Crystal & System & Theory & Remark & Result \\
\hline
hydrogenated amorphous carbon (a-C:H) with 36% H (modelled as C96H54) & reaction C=C + HBr → C(Br)-CH of one molecule with one C=C bond, at one 1.35 Å bond picked for a low transition state, with the attacked C bonded to 1 H and 2 C, and the double bond's other C to 1 H and 2 C at angles of 118° and 125° to the bond & r2SCAN+rVV10 & the glass is a bond-switching model; the molecule is no longer intact at the start & ΔZPE of the pre-reaction complex (vs. free molecule + bare glass) 0.15 eV \\
low-density non-crystalline SiO$_2$ & reaction Si-O + NH3 → Si-NH2 + H-O of one molecule with one Si-O bond, at one 1.63 Å bond picked for a low transition state and for a low product, with the attacked Si bonded to 4 O, and the leaving O to 2 Si at an angle of 160° to the bond & r2SCAN+rVV10 & the glass is a bond-switching model & ΔZPE of the pre-reaction complex (vs. free molecule + bare glass) 0.15 eV; zero-point energy correction to the transition-state energy relative to the free gas and the empty glass 0.07 eV; zero-point contribution to the energy of reaction (referenced to the isolated molecule and pristine glass) 0.09 eV \\
a-SiOₓ (x = 1.75, Si$_{40}$O$_{70}$ model) & reaction Si-Si + H2 → Si-H + H-Si of one molecule with one Si-Si bond, at one 2.35 Å bond picked as typical, with the attacked Si bonded to 3 O and 1 Si, and the leaving Si to 3 O and 1 Si at angles of 105°, 112° and 116° to the bond & r2SCAN+rVV10 & the glass is a bond-switching model & ΔZPE of the pre-reaction complex (vs. free molecule + bare glass) 0.05 eV; zero-point contribution to the energy of reaction (referenced to the isolated molecule and pristine glass) 0.24 eV \\
glassy GeO$_2$ & reaction Ge-O + HBr → Ge-Br + H-O of one molecule with one Ge-O bond, at one 1.74 Å bond picked as typical, with the attacked Ge bonded to 4 O, and the leaving O to 2 Ge at an angle of 127° to the bond & r2SCAN+rVV10 & a learned potential made the glass & ΔZPE of the pre-reaction complex (vs. free molecule + bare glass) 0.03 eV \\
Si$_{52}$N$_{56}$H$_{16}$ model of Si-rich a-SiN:H with 13% hydrogen content & reaction Si-H + NH3 → Si-NH2 + H2 of one molecule with one Si-H bond, at one 1.49 Å bond picked for a low product, with the attacked Si bonded to 1 H, 2 N and 1 Si, and the leaving H to 1 Si & r2SCAN+rVV10 & the glass is a bond-switching model & ΔZPE of the pre-reaction complex (vs. free molecule + bare glass) 0.08 eV; zero-point energy correction to the transition-state energy relative to the free gas and the empty glass -0.03 eV; ZPE-corrected minus uncorrected reaction energy (relative to the free gas and the empty glass, by-product released to the gas phase) -0.16 eV \\